Mo1 Nb1 V4 (I-4m2) by DFT-LDA (remark: doubtful: it includes the strain energy of another functional's geometry) -> ΔE_mix vs. Fd-3m NbV2 and Fd-3m MoV2 -24.63 meV/atom